At the harmonic transition-state theory on RPBE//rev-vdW-DF2 level, the bond scission of adsorbed CH3CH2CH3 that gives CH3CH2CH2* and H* on cobalt (0001) (remark: the reactant is unbound in this method, so this means little) shows a base-10 logarithm of the forward reaction rate constant in s⁻¹ at 200 °C of 0.5, a base-10 logarithm of the forward reaction rate constant in s⁻¹ at 300 °C of 2.5 and a base-10 logarithm of the forward reaction rate constant in s⁻¹ at 400 °C of 3.9.
At the DFT (PBEsol) level, tin at the commensurate interface between Cu(111) and the Ta-terminated (0001) surface of trigonal Ta2N (one solute atom per 0.72 nm², with Ta2N strained -1.2% and -1.2% to fit a 13:9 surface-cell match at 13.9° rotation) (remark: not checked against measurements; an idealized interface, with no sites tried inside the Ta2N) shows a min E_seg vs. substitutional solute in bulk Cu (E_seg < 0: segregation favored) of -0.27 eV.
At the transition-state theory on HSE06-D3(BJ)//r2SCAN+rVV10 (no better than guessing on published processes) level, the initial uptake of AsH3 with no inhibitor on bare Si(100), with buckled dimers (p(2×2)) versus dried amorphous SiO2, with strained, exposed Si and 1.4 free OH per nm² (precursor at 10 Pa) (remark: r2SCAN+rVV10 missed its lab check on sticking probabilities; first steps on ideal surfaces, not a film's selectivity; one patch of a glass that a learned potential made; the slab has a lower form; this approach missed its lab check on selectivity) shows a log10 of the uptake rate on bare Si over that on dried SiO2 (400 °C) of 7.7 and a log10 of the uptake rate on bare Si over that on dried SiO2 (500 °C) of 6.6.
According to transition-state theory on r2SCAN+rVV10, the reaction C5H7O2* + H2O → Hacac + OH* at a full inhibitor layer of acetylacetone (enol) (bound by Hacac + OH* → C5H7O2* + H2O; 3.1 per nm²) on non-crystalline Ta2O5 with 4.7 surface OH groups per square nanometer (A = 1.27 nm², P = 10 Pa) (remark: this method missed its lab check on layers' densities and losses; one patch of a glass that a learned potential made; the loss may only thin the layer; the slab has a lower form; the top comes before the co-reactant splits; with estimated vibrations) has a common logarithm of the net per-site reaction rate in s⁻¹ at 150 °C, competition from other reactions ignored of -3.9, a common logarithm of the net per-site reaction rate in s⁻¹ at 250 °C, competition from other reactions ignored of -1.7, a common logarithm of the net per-site reaction rate in s⁻¹ at 350 °C, competition from other reactions ignored of -0.2 and a common logarithm of the net per-site reaction rate in s⁻¹ at 450 °C, competition from other reactions ignored of 0.7.
According to PBE0-D3(BJ)//ωB97X-D3(BJ), the gas-phase DEA reaction TeCl(NCO) + e⁻ → Te(NCO)⁻ + Cl (remark: not checked against measurements) has a thermochemical threshold Eth(0 K) of 0.17 eV.
According to r2SCAN ΔSCF, an O atom (bonded to 2 Hf at 1.88 to 2.03 Å with an angle of 114°; 3.6 Å into the amorphous HfO2 from the electrode's outer plane) in a stack of amorphous HfO2 sandwiched between two W(110) electrodes (remark: atoms' shifts narrowly missed their lab check; one small model of the interface; the stack has a lower, rebuilt form; the shift's zero is unsure by a few tenths of an eV) has a ΔBE(O 1s) vs. the mean in amorphous HfO2 at 3–5.5 Å from the metal of -0.26 eV.
According to LC-ωPBE-D3(BJ)/SMD//B3LYP-D4, the aqueous oxidation of the Si-Ge bond of SiH3-GeH3 (a cluster model of SiGe) by peracetic acid (3 further explicit waters, etchant at 1 mol/L, one-step oxidation) (remark: this method missed its lab check; ωB97M-V's barriers for Ge and SiGe are far above those from measured etch rates) has an overall free-energy barrier ΔG‡ (25 °C, largest climb from the reactants or any earlier minimum) of 133.1 kJ mol⁻¹ and a log₁₀(k_TST/s⁻¹) per bond (25 °C, [etchant] = 1 M) of -10.5.
At the DD-r2SCAN level, Li on Ga's site next to interstitial H in β-Ga2O3 [C2/m] (in its lowest form at each charge) (remark: not checked against measurements) shows a (+1/0) CTL above the VBM of 1.81 eV, a pressure coefficient of the (+1/0) charge transition level with respect to the valence band edge of -10 meV/GPa and a pressure derivative of the (+1/0) level depth below the conduction-band minimum of 54 meV/GPa.
At the r2SCAN ΔSCF on r2SCAN+rVV10 geometries level, a C atom (bonded to 3 H and Ga; one of 3 alike) of gaseous trimethylgallium (GaMe3) (in the isolated-molecule limit) (remark: its lab check passed, but lacked some of these elements) shows an EB(C 1s) (E_vac = 0, calibrated to one experimental line) of 289.58 eV, a C 1s core-level shift with respect to C bound to 4 H atoms in gaseous CH4 of -1.26 eV, a C 1s binding-energy shift excluding final-state relaxation, relative to C coordinated to 4 H in gaseous CH4 of -0.19 eV and a final-state relaxation contribution to the C 1s chemical shift from carbon bonded to 4 hydrogen atoms in the free CH4 molecule of -1.07 eV.
At the LDA on r2SCAN+rVV10 geometries level, a free-standing (10-10) film of 12 cation layers cut from α (corundum, R-3c) Al2O3 (indexed on a 4.8 × 4.8 × 13.0 Å cell, with 2 NH3 taken up on each face per 62 Å² cell) (remark: not checked against measurements; sensitive to the arrangement of H) shows an absolute value of the vacuum-level discontinuity across the film of 0.00 eV.
According to hybrid DFT (HSE06), a Ga dangling bond (backed by three As) near the interface of HfO2 on GaAs(110) (0.9 Å into the GaAs from interface 1, the upper (110) face of GaAs against HfO2) (remark: one site in one model; this method failed its lab check on Si and SiC) has a (+1/0) charge transition level above the VBM of GaAs of 1.03 eV, an EC − Et (+1/0, GaAs) of 0.22 eV, an ε(+1/0) − E_VBM, a-HfO2 of 4.51 eV, an energy from the +1/0 transition level up to the amorphous HfO2 CBM of 1.05 eV, a (0/-1) charge transition level above the VBM of GaAs of 1.08 eV and an EC − Et (0/-1, GaAs) of 0.17 eV.
At the LAK on r2SCAN geometries level, an In atom (bonded to 6 O; 2.59 Å from the defect) at interstitial H (charge -1; as a hydroxyl; nearest metals Ga at 2.5 Å, Ga at 2.5 Å, In at 2.5 Å, In at 2.6 Å and In at 2.7 Å) in a-InGaO (In:Ga = 3:1) (remark: such values missed their lab check, which had only other elements; a learned potential made the glass; metals trap two of the electrons, and in HSE06 such forms are almost never as stable as charge +1) shows a nuclear quadrupole interaction constant C_Q(¹¹⁵In) of -197 MHz.
At the LAK on r2SCAN geometries level, an O atom (bonded to 3 In and 1 Zn; 2.90 Å from the defect) at an O vacancy (charge 0; the missing O was bonded to 1 In and 2 Zn; nearest metals In at 1.7 Å, Zn at 1.7 Å, Zn at 2.6 Å, In at 3.5 Å and In at 3.6 Å) in a-InZnO (In:Zn = 5:1) (remark: such values missed their lab check; a learned potential made the glass) shows a ¹⁷O QCC (C_Q) of -2.20 MHz.
According to harmonic transition-state theory on rev-vdW-DF2, cleavage of Pt(PF3)4* into Pt(PF3)3* and PF3* on PtSi(011) terminated by Si (axis convention b < a < c) (remark: this method missed its lab check on barriers; DFT didn't follow the whole path) has a base-10 logarithm of the forward reaction rate constant in s⁻¹ at 200 °C of 7.6, a base-10 logarithm of the forward reaction rate constant in s⁻¹ at 300 °C of 8.5, a base-10 logarithm of the forward reaction rate constant in s⁻¹ at 400 °C of 9.0, a log10 kb (s⁻¹ per site, unit coverages) at 300 °C of 1.6 and a log10 of the reactive sticking coefficient at 300 °C of -4.7.
At the LAK on r2SCAN geometries level, interstitial H (charge 0; as H on metal; nearest metals Zn at 1.7 Å, Ga at 2.4 Å, Zn at 2.5 Å, Ga at 2.8 Å and In at 3.0 Å) in a-InGaZnO4 obtained at a quenching rate of 270 K ps⁻¹ (remark: not checked against measurements; a learned potential made the glass; the structure isn't a minimum in HSE06; this form is never the stable one in HSE06) shows a second-moment width √M2 of the full In, Ga and H ESR hyperfine envelope of 18.2 mT, a square root of the second central moment of the full EPR spectrum due to In, Ga and H hyperfine interactions without the nucleus contributing most of 9.0 mT and a normalized participation ratio of the spin density (~170-atom cell) of 0.035.
According to r2SCAN+rVV10//rev-vdW-DF2, Rh(CH2CHCH2)_ad → Rh_ad + CH2CHCH2_ad on O/Rh(111) (11.9 preadsorbed O atoms/nm²) (surface cell area 1.01 nm²) (remark: this method puts whole depositions too far uphill; the layer rearranges into a higher form than its reference, and a lower one may exist; the slab's lower magnetic state isn't used) has a surface reaction energy ΔE, each adsorbate in its own cell of 0.70 eV.